Calculated properties

At the HSE06 with a spin-orbit shift level, the BiTeI/BiTeCl vdW heterojunction shows a calculated E_g(BiTeCl) of 1.337 eV and a calculated E_g(BiTeI) of 0.974 eV.
At the HSE06 with a spin-orbit shift level, the PbI2/WSi2N4 vdW heterojunction shows a calculated E_g(WSi2N4) of 2.730 eV and a calculated E_g(PbI2) of 2.450 eV.
At the HSE06 with a spin-orbit shift level, the phosphorene/PbBi2Te4 vdW heterojunction shows a calculated E_g(PbBi2Te4) of 0.449 eV and a calculated E_g(phosphorene) of 1.554 eV.
At the HSE06 with a spin-orbit shift level, the BiClTe/MgPSe3 vdW heterojunction shows a calculated E_g(MgPSe3) of 3.039 eV and a calculated E_g(BiClTe) of 1.337 eV.
At the HSE06 with a spin-orbit shift level, the InSe/GeBi2Te4 vdW heterojunction shows a calculated E_g(GeBi2Te4) of 0.532 eV and a calculated E_g(InSe) of 2.388 eV.
At the HSE06 with a spin-orbit shift level, the PbI2/SbI3 vdW heterojunction shows a calculated E_g(SbI3) of 2.416 eV and a calculated E_g(PbI2) of 2.450 eV.
According to HSE06 with a spin-orbit shift, PbBi2Te4 on HfS3 has a calculated E_g(HfS3) of 1.937 eV and a calculated E_g(PbBi2Te4) of 0.449 eV.
According to HSE06 with a spin-orbit shift, the PbBi2Te4/ZrSeS vdW heterojunction has a calculated E_g(ZrSeS) of 1.376 eV and a calculated E_g(PbBi2Te4) of 0.449 eV.